Calculated properties

chalcopyrite copper gallium ditelluride, temperature: 300, mass of: Ga, mass: 27.0
functional: Boltzmann equation in r2SCAN, with Ga's mass set to 27
share of the lattice thermal conductivity that is tunnelling between modes at 300 K by the Boltzmann equation in r2SCAN, with one element's mass changed: 1.22 %
share of the heat-carrying phonons' scattering that is by four-phonon collisions at 300 K by the Boltzmann equation in r2SCAN, with one element's mass changed: 15.4 %
free path beyond which half of the heat is carried at 300 K by the Boltzmann equation in r2SCAN, with one element's mass changed: 146.8 nm
lattice thermal conductivity along a at 300 K by the Boltzmann equation in r2SCAN, with one element's mass changed: 11.06 W/(m K)
lattice thermal conductivity along b at 300 K by the Boltzmann equation in r2SCAN, with one element's mass changed: 11.06 W/(m K)
lattice thermal conductivity along c at 300 K by the Boltzmann equation in r2SCAN, with one element's mass changed: 10.49 W/(m K)

Ga4SnSb2Te (space group I-42m, tetragonal), temperature: 300, mass of: Ga, mass: 27.0
functional: Boltzmann equation in r2SCAN+rVV10, with Ga's mass set to 27
share of the lattice thermal conductivity that is tunnelling between modes at 300 K by the Boltzmann equation in r2SCAN, with one element's mass changed: 0.63 %
share of the heat-carrying phonons' scattering that is by four-phonon collisions at 300 K by the Boltzmann equation in r2SCAN, with one element's mass changed: 14.7 %
free path beyond which half of the heat is carried at 300 K by the Boltzmann equation in r2SCAN, with one element's mass changed: 275.0 nm
lattice thermal conductivity along a at 300 K by the Boltzmann equation in r2SCAN, with one element's mass changed: 22.78 W/(m K)
lattice thermal conductivity along b at 300 K by the Boltzmann equation in r2SCAN, with one element's mass changed: 22.78 W/(m K)
lattice thermal conductivity along c at 300 K by the Boltzmann equation in r2SCAN, with one element's mass changed: 19.42 W/(m K)

chalcopyrite cadmium silicon diphosphide, temperature: 300, grain: 20, mass of: Si, mass: 112.4
functional: Boltzmann equation in r2SCAN, with Si's mass set to 112.4
share of the lattice thermal conductivity that is tunnelling between modes at 300 K by the Boltzmann equation in r2SCAN, with one element's mass changed: 0.57 %
share of the heat-carrying phonons' scattering that is by four-phonon collisions at 300 K by the Boltzmann equation in r2SCAN, with one element's mass changed: 11.6 %
free path beyond which half of the heat is carried at 300 K by the Boltzmann equation in r2SCAN, with one element's mass changed: 340.6 nm
lattice thermal conductivity along a at 300 K by the Boltzmann equation in r2SCAN, with one element's mass changed: 17.63 W/(m K)
lattice thermal conductivity along b at 300 K by the Boltzmann equation in r2SCAN, with one element's mass changed: 17.63 W/(m K)
lattice thermal conductivity along c at 300 K by the Boltzmann equation in r2SCAN, with one element's mass changed: 17.55 W/(m K)

gallium orthoniobate (GaNbO4) (space group C2/m, monoclinic), temperature: 300, mass of: Ga, mass: 27.0
functional: Boltzmann equation in r2SCAN, with Ga's mass set to 27
share of the lattice thermal conductivity that is tunnelling between modes at 300 K by the Boltzmann equation in r2SCAN, with one element's mass changed: 5.08 %
share of the heat-carrying phonons' scattering that is by four-phonon collisions at 300 K by the Boltzmann equation in r2SCAN, with one element's mass changed: 6.3 %
free path beyond which half of the heat is carried at 300 K by the Boltzmann equation in r2SCAN, with one element's mass changed: 63.2 nm
lattice thermal conductivity along a at 300 K by the Boltzmann equation in r2SCAN, with one element's mass changed: 8.15 W/(m K)
lattice thermal conductivity along b at 300 K by the Boltzmann equation in r2SCAN, with one element's mass changed: 12.88 W/(m K)
lattice thermal conductivity along c at 300 K by the Boltzmann equation in r2SCAN, with one element's mass changed: 9.56 W/(m K)

Sr3BiN (space group Pm-3m, cubic), temperature: 300, grain: 50, mass of: Sr, mass: 40.1
functional: Boltzmann equation in r2SCAN, with Sr's mass set to 40.1
share of the lattice thermal conductivity that is tunnelling between modes at 300 K by the Boltzmann equation in r2SCAN, with one element's mass changed: 8.38 %
share of the heat-carrying phonons' scattering that is by four-phonon collisions at 300 K by the Boltzmann equation in r2SCAN, with one element's mass changed: 12.0 %
free path beyond which half of the heat is carried at 300 K by the Boltzmann equation in r2SCAN, with one element's mass changed: 4.9 nm
lattice thermal conductivity along a at 300 K by the Boltzmann equation in r2SCAN, with one element's mass changed: 3.36 W/(m K)
lattice thermal conductivity along b at 300 K by the Boltzmann equation in r2SCAN, with one element's mass changed: 3.36 W/(m K)
lattice thermal conductivity along c at 300 K by the Boltzmann equation in r2SCAN, with one element's mass changed: 3.36 W/(m K)

CsLiCdTe2 (space group I-4m2, tetragonal), temperature: 300, mass of: Cs, mass: 39.1
functional: Boltzmann equation in r2SCAN+rVV10, with Cs's mass set to 39.1
share of the lattice thermal conductivity that is tunnelling between modes at 300 K by the Boltzmann equation in r2SCAN, with one element's mass changed: 3.00 %
share of the heat-carrying phonons' scattering that is by four-phonon collisions at 300 K by the Boltzmann equation in r2SCAN, with one element's mass changed: 14.0 %
free path beyond which half of the heat is carried at 300 K by the Boltzmann equation in r2SCAN, with one element's mass changed: 20.3 nm
lattice thermal conductivity along a at 300 K by the Boltzmann equation in r2SCAN, with one element's mass changed: 1.72 W/(m K)
lattice thermal conductivity along b at 300 K by the Boltzmann equation in r2SCAN, with one element's mass changed: 1.72 W/(m K)
lattice thermal conductivity along c at 300 K by the Boltzmann equation in r2SCAN, with one element's mass changed: 0.80 W/(m K)

Cu2CdGeSeS3 (space group Cm, monoclinic), temperature: 300, mass of: Ge, mass: 118.7
functional: Boltzmann equation in r2SCAN, with Ge's mass set to 118.7
share of the lattice thermal conductivity that is tunnelling between modes at 300 K by the Boltzmann equation in r2SCAN, with one element's mass changed: 2.27 %
share of the heat-carrying phonons' scattering that is by four-phonon collisions at 300 K by the Boltzmann equation in r2SCAN, with one element's mass changed: 16.0 %
free path beyond which half of the heat is carried at 300 K by the Boltzmann equation in r2SCAN, with one element's mass changed: 143.3 nm
lattice thermal conductivity along a at 300 K by the Boltzmann equation in r2SCAN, with one element's mass changed: 5.23 W/(m K)
lattice thermal conductivity along b at 300 K by the Boltzmann equation in r2SCAN, with one element's mass changed: 4.74 W/(m K)
lattice thermal conductivity along c at 300 K by the Boltzmann equation in r2SCAN, with one element's mass changed: 4.60 W/(m K)

MgHgSe2 (space group I-42d), temperature: 300, mass of: Hg, mass: 24.3
functional: Boltzmann equation in r2SCAN+rVV10, with Hg's mass set to 24.3
share of the lattice thermal conductivity that is tunnelling between modes at 300 K by the Boltzmann equation in r2SCAN, with one element's mass changed: 11.70 %
share of the heat-carrying phonons' scattering that is by four-phonon collisions at 300 K by the Boltzmann equation in r2SCAN, with one element's mass changed: 36.2 %
free path beyond which half of the heat is carried at 300 K by the Boltzmann equation in r2SCAN, with one element's mass changed: 10.0 nm
lattice thermal conductivity along a at 300 K by the Boltzmann equation in r2SCAN, with one element's mass changed: 1.73 W/(m K)
lattice thermal conductivity along b at 300 K by the Boltzmann equation in r2SCAN, with one element's mass changed: 1.73 W/(m K)
lattice thermal conductivity along c at 300 K by the Boltzmann equation in r2SCAN, with one element's mass changed: 1.78 W/(m K)

chalcopyrite MgSiAs2 (space group I-42d), temperature: 300, mass of: Mg, mass: 65.4
functional: Boltzmann equation in r2SCAN, with Mg's mass set to 65.4
share of the lattice thermal conductivity that is tunnelling between modes at 300 K by the Boltzmann equation in r2SCAN, with one element's mass changed: 1.08 %
share of the heat-carrying phonons' scattering that is by four-phonon collisions at 300 K by the Boltzmann equation in r2SCAN, with one element's mass changed: 8.4 %
free path beyond which half of the heat is carried at 300 K by the Boltzmann equation in r2SCAN, with one element's mass changed: 190.1 nm
lattice thermal conductivity along a at 300 K by the Boltzmann equation in r2SCAN, with one element's mass changed: 13.60 W/(m K)
lattice thermal conductivity along b at 300 K by the Boltzmann equation in r2SCAN, with one element's mass changed: 13.60 W/(m K)
lattice thermal conductivity along c at 300 K by the Boltzmann equation in r2SCAN, with one element's mass changed: 12.40 W/(m K)

CuMgInTe3 (space group Cm, monoclinic), temperature: 300, mass of: Te, mass: 32.1
functional: Boltzmann equation in r2SCAN, with Te's mass set to 32.1
share of the lattice thermal conductivity that is tunnelling between modes at 300 K by the Boltzmann equation in r2SCAN, with one element's mass changed: 1.13 %
share of the heat-carrying phonons' scattering that is by four-phonon collisions at 300 K by the Boltzmann equation in r2SCAN, with one element's mass changed: 18.0 %
free path beyond which half of the heat is carried at 300 K by the Boltzmann equation in r2SCAN, with one element's mass changed: 165.4 nm
lattice thermal conductivity along a at 300 K by the Boltzmann equation in r2SCAN, with one element's mass changed: 6.23 W/(m K)
lattice thermal conductivity along b at 300 K by the Boltzmann equation in r2SCAN, with one element's mass changed: 8.42 W/(m K)
lattice thermal conductivity along c at 300 K by the Boltzmann equation in r2SCAN, with one element's mass changed: 6.05 W/(m K)

chalcopyrite ZnSiAs2 (space group I-42d), temperature: 300, mass of: Zn, mass: 9.0
functional: Boltzmann equation in r2SCAN, with Zn's mass set to 9
share of the lattice thermal conductivity that is tunnelling between modes at 300 K by the Boltzmann equation in r2SCAN, with one element's mass changed: 0.49 %
share of the heat-carrying phonons' scattering that is by four-phonon collisions at 300 K by the Boltzmann equation in r2SCAN, with one element's mass changed: 17.0 %
free path beyond which half of the heat is carried at 300 K by the Boltzmann equation in r2SCAN, with one element's mass changed: 351.6 nm
lattice thermal conductivity along a at 300 K by the Boltzmann equation in r2SCAN, with one element's mass changed: 64.66 W/(m K)
lattice thermal conductivity along b at 300 K by the Boltzmann equation in r2SCAN, with one element's mass changed: 64.66 W/(m K)
lattice thermal conductivity along c at 300 K by the Boltzmann equation in r2SCAN, with one element's mass changed: 69.47 W/(m K)

cotunnite hafnium dioxide (space group Pnma, orthorhombic), temperature: 300, mass of: Hf, mass: 47.9
functional: Boltzmann equation in r2SCAN, with Hf's mass set to 47.9
share of the lattice thermal conductivity that is tunnelling between modes at 300 K by the Boltzmann equation in r2SCAN, with one element's mass changed: 9.00 %
share of the heat-carrying phonons' scattering that is by four-phonon collisions at 300 K by the Boltzmann equation in r2SCAN, with one element's mass changed: 10.0 %
free path beyond which half of the heat is carried at 300 K by the Boltzmann equation in r2SCAN, with one element's mass changed: 7.7 nm
lattice thermal conductivity along a at 300 K by the Boltzmann equation in r2SCAN, with one element's mass changed: 8.97 W/(m K)
lattice thermal conductivity along b at 300 K by the Boltzmann equation in r2SCAN, with one element's mass changed: 9.12 W/(m K)
lattice thermal conductivity along c at 300 K by the Boltzmann equation in r2SCAN, with one element's mass changed: 7.27 W/(m K)

Ca2Ti3O8 (space group C2/m, monoclinic), temperature: 300, mass of: Ti, mass: 118.7
functional: Boltzmann equation in r2SCAN, with Ti's mass set to 118.7
share of the lattice thermal conductivity that is tunnelling between modes at 300 K by the Boltzmann equation in r2SCAN, with one element's mass changed: 22.64 %
share of the heat-carrying phonons' scattering that is by four-phonon collisions at 300 K by the Boltzmann equation in r2SCAN, with one element's mass changed: 24.4 %
free path beyond which half of the heat is carried at 300 K by the Boltzmann equation in r2SCAN, with one element's mass changed: 12.6 nm
lattice thermal conductivity along a at 300 K by the Boltzmann equation in r2SCAN, with one element's mass changed: 2.43 W/(m K)
lattice thermal conductivity along b at 300 K by the Boltzmann equation in r2SCAN, with one element's mass changed: 2.63 W/(m K)
lattice thermal conductivity along c at 300 K by the Boltzmann equation in r2SCAN, with one element's mass changed: 3.21 W/(m K)

Ba3Hf2O7 (space group I4/mmm, tetragonal), temperature: 300, grain: 20, mass of: Hf, mass: 91.2
functional: Boltzmann equation in r2SCAN, with Hf's mass set to 91.2
share of the lattice thermal conductivity that is tunnelling between modes at 300 K by the Boltzmann equation in r2SCAN, with one element's mass changed: 9.21 %
share of the heat-carrying phonons' scattering that is by four-phonon collisions at 300 K by the Boltzmann equation in r2SCAN, with one element's mass changed: 17.0 %
free path beyond which half of the heat is carried at 300 K by the Boltzmann equation in r2SCAN, with one element's mass changed: 12.5 nm
lattice thermal conductivity along a at 300 K by the Boltzmann equation in r2SCAN, with one element's mass changed: 4.97 W/(m K)
lattice thermal conductivity along b at 300 K by the Boltzmann equation in r2SCAN, with one element's mass changed: 4.97 W/(m K)
lattice thermal conductivity along c at 300 K by the Boltzmann equation in r2SCAN, with one element's mass changed: 2.63 W/(m K)

Zn2GeSiP4 (space group I-4, tetragonal), temperature: 300, grain: 20, mass of: Si, mass: 70.0
functional: Boltzmann equation in r2SCAN, with Si's mass set to 70
share of the lattice thermal conductivity that is tunnelling between modes at 300 K by the Boltzmann equation in r2SCAN, with one element's mass changed: 0.35 %
share of the heat-carrying phonons' scattering that is by four-phonon collisions at 300 K by the Boltzmann equation in r2SCAN, with one element's mass changed: 7.8 %
free path beyond which half of the heat is carried at 300 K by the Boltzmann equation in r2SCAN, with one element's mass changed: 526.8 nm
lattice thermal conductivity along a at 300 K by the Boltzmann equation in r2SCAN, with one element's mass changed: 40.43 W/(m K)
lattice thermal conductivity along b at 300 K by the Boltzmann equation in r2SCAN, with one element's mass changed: 40.43 W/(m K)
lattice thermal conductivity along c at 300 K by the Boltzmann equation in r2SCAN, with one element's mass changed: 39.84 W/(m K)

Cu2ZnSiTe3S (space group Cm, monoclinic), temperature: 300, mass of: Te, mass: 79.0
functional: Boltzmann equation in r2SCAN, with Te's mass set to 79
share of the lattice thermal conductivity that is tunnelling between modes at 300 K by the Boltzmann equation in r2SCAN, with one element's mass changed: 1.47 %
share of the heat-carrying phonons' scattering that is by four-phonon collisions at 300 K by the Boltzmann equation in r2SCAN, with one element's mass changed: 9.6 %
free path beyond which half of the heat is carried at 300 K by the Boltzmann equation in r2SCAN, with one element's mass changed: 225.2 nm
lattice thermal conductivity along a at 300 K by the Boltzmann equation in r2SCAN, with one element's mass changed: 5.55 W/(m K)
lattice thermal conductivity along b at 300 K by the Boltzmann equation in r2SCAN, with one element's mass changed: 5.97 W/(m K)
lattice thermal conductivity along c at 300 K by the Boltzmann equation in r2SCAN, with one element's mass changed: 5.74 W/(m K)

Al2BiAs (space group I-42d, tetragonal), temperature: 300, mass of: Bi, mass: 121.8
functional: Boltzmann equation in r2SCAN+rVV10, with Bi's mass set to 121.8
share of the lattice thermal conductivity that is tunnelling between modes at 300 K by the Boltzmann equation in r2SCAN, with one element's mass changed: 0.55 %
share of the heat-carrying phonons' scattering that is by four-phonon collisions at 300 K by the Boltzmann equation in r2SCAN, with one element's mass changed: 14.8 %
free path beyond which half of the heat is carried at 300 K by the Boltzmann equation in r2SCAN, with one element's mass changed: 354.1 nm
lattice thermal conductivity along a at 300 K by the Boltzmann equation in r2SCAN, with one element's mass changed: 29.11 W/(m K)
lattice thermal conductivity along b at 300 K by the Boltzmann equation in r2SCAN, with one element's mass changed: 29.11 W/(m K)
lattice thermal conductivity along c at 300 K by the Boltzmann equation in r2SCAN, with one element's mass changed: 25.30 W/(m K)

Ag2ZnGeSeS3 (space group Cm, monoclinic), temperature: 300, mass of: Ag, mass: 180.0
functional: Boltzmann equation in r2SCAN, with Ag's mass set to 180
share of the lattice thermal conductivity that is tunnelling between modes at 300 K by the Boltzmann equation in r2SCAN, with one element's mass changed: 16.10 %
share of the heat-carrying phonons' scattering that is by four-phonon collisions at 300 K by the Boltzmann equation in r2SCAN, with one element's mass changed: 24.0 %
free path beyond which half of the heat is carried at 300 K by the Boltzmann equation in r2SCAN, with one element's mass changed: 5.0 nm
lattice thermal conductivity along a at 300 K by the Boltzmann equation in r2SCAN, with one element's mass changed: 1.02 W/(m K)
lattice thermal conductivity along b at 300 K by the Boltzmann equation in r2SCAN, with one element's mass changed: 1.07 W/(m K)
lattice thermal conductivity along c at 300 K by the Boltzmann equation in r2SCAN, with one element's mass changed: 0.64 W/(m K)

CaMg2As2 (space group P-3m1, trigonal), temperature: 300, grain: 20, mass of: Ca, mass: 87.6
functional: Boltzmann equation in r2SCAN, with Ca's mass set to 87.6
share of the lattice thermal conductivity that is tunnelling between modes at 300 K by the Boltzmann equation in r2SCAN, with one element's mass changed: 1.06 %
share of the heat-carrying phonons' scattering that is by four-phonon collisions at 300 K by the Boltzmann equation in r2SCAN, with one element's mass changed: 10.1 %
free path beyond which half of the heat is carried at 300 K by the Boltzmann equation in r2SCAN, with one element's mass changed: 30.1 nm
lattice thermal conductivity along a at 300 K by the Boltzmann equation in r2SCAN, with one element's mass changed: 6.03 W/(m K)
lattice thermal conductivity along b at 300 K by the Boltzmann equation in r2SCAN, with one element's mass changed: 6.03 W/(m K)
lattice thermal conductivity along c at 300 K by the Boltzmann equation in r2SCAN, with one element's mass changed: 5.93 W/(m K)

Ba2ZnWO6 (space group Fm-3m), temperature: 300, mass of: Zn, mass: 24.3
functional: Boltzmann equation in r2SCAN, with Zn's mass set to 24.3
share of the lattice thermal conductivity that is tunnelling between modes at 300 K by the Boltzmann equation in r2SCAN, with one element's mass changed: 8.00 %
share of the heat-carrying phonons' scattering that is by four-phonon collisions at 300 K by the Boltzmann equation in r2SCAN, with one element's mass changed: 8.0 %
free path beyond which half of the heat is carried at 300 K by the Boltzmann equation in r2SCAN, with one element's mass changed: 21.0 nm
lattice thermal conductivity along a at 300 K by the Boltzmann equation in r2SCAN, with one element's mass changed: 5.08 W/(m K)
lattice thermal conductivity along b at 300 K by the Boltzmann equation in r2SCAN, with one element's mass changed: 5.08 W/(m K)
lattice thermal conductivity along c at 300 K by the Boltzmann equation in r2SCAN, with one element's mass changed: 5.08 W/(m K)

HgZnSeS (space group R3m, rhombohedral), temperature: 300, mass of: Se, mass: 32.1
functional: Boltzmann equation in r2SCAN+rVV10, with Se's mass set to 32.1
share of the lattice thermal conductivity that is tunnelling between modes at 300 K by the Boltzmann equation in r2SCAN, with one element's mass changed: 5.34 %
share of the heat-carrying phonons' scattering that is by four-phonon collisions at 300 K by the Boltzmann equation in r2SCAN, with one element's mass changed: 36.0 %
free path beyond which half of the heat is carried at 300 K by the Boltzmann equation in r2SCAN, with one element's mass changed: 9.7 nm
lattice thermal conductivity along a at 300 K by the Boltzmann equation in r2SCAN, with one element's mass changed: 2.12 W/(m K)
lattice thermal conductivity along b at 300 K by the Boltzmann equation in r2SCAN, with one element's mass changed: 2.12 W/(m K)
lattice thermal conductivity along c at 300 K by the Boltzmann equation in r2SCAN, with one element's mass changed: 0.99 W/(m K)

RhBO3 (space group R-3c, rhombohedral), temperature: 300, mass of: Rh, mass: 27.0
functional: Boltzmann equation in r2SCAN, with Rh's mass set to 27
share of the lattice thermal conductivity that is tunnelling between modes at 300 K by the Boltzmann equation in r2SCAN, with one element's mass changed: 1.00 %
share of the heat-carrying phonons' scattering that is by four-phonon collisions at 300 K by the Boltzmann equation in r2SCAN, with one element's mass changed: 5.0 %
free path beyond which half of the heat is carried at 300 K by the Boltzmann equation in r2SCAN, with one element's mass changed: 76.0 nm
lattice thermal conductivity along a at 300 K by the Boltzmann equation in r2SCAN, with one element's mass changed: 70.46 W/(m K)
lattice thermal conductivity along b at 300 K by the Boltzmann equation in r2SCAN, with one element's mass changed: 70.46 W/(m K)
lattice thermal conductivity along c at 300 K by the Boltzmann equation in r2SCAN, with one element's mass changed: 75.47 W/(m K)

Mg2GaAsN4 (space group Pmn21), temperature: 300, mass of: Mg, mass: 72.0
functional: Boltzmann equation in r2SCAN, with Mg's mass set to 72
share of the lattice thermal conductivity that is tunnelling between modes at 300 K by the Boltzmann equation in r2SCAN, with one element's mass changed: 0.45 %
share of the heat-carrying phonons' scattering that is by four-phonon collisions at 300 K by the Boltzmann equation in r2SCAN, with one element's mass changed: 2.7 %
free path beyond which half of the heat is carried at 300 K by the Boltzmann equation in r2SCAN, with one element's mass changed: 281.5 nm
lattice thermal conductivity along a at 300 K by the Boltzmann equation in r2SCAN, with one element's mass changed: 55.73 W/(m K)
lattice thermal conductivity along b at 300 K by the Boltzmann equation in r2SCAN, with one element's mass changed: 42.81 W/(m K)
lattice thermal conductivity along c at 300 K by the Boltzmann equation in r2SCAN, with one element's mass changed: 57.84 W/(m K)

Be2Si2As3P (space group C2, monoclinic), temperature: 300, mass of: Si, mass: 72.6
functional: Boltzmann equation in r2SCAN, with Si's mass set to 72.6
share of the lattice thermal conductivity that is tunnelling between modes at 300 K by the Boltzmann equation in r2SCAN, with one element's mass changed: 0.06 %
share of the heat-carrying phonons' scattering that is by four-phonon collisions at 300 K by the Boltzmann equation in r2SCAN, with one element's mass changed: 5.6 %
free path beyond which half of the heat is carried at 300 K by the Boltzmann equation in r2SCAN, with one element's mass changed: 347.4 nm
lattice thermal conductivity along a at 300 K by the Boltzmann equation in r2SCAN, with one element's mass changed: 54.22 W/(m K)
lattice thermal conductivity along b at 300 K by the Boltzmann equation in r2SCAN, with one element's mass changed: 53.48 W/(m K)
lattice thermal conductivity along c at 300 K by the Boltzmann equation in r2SCAN, with one element's mass changed: 53.33 W/(m K)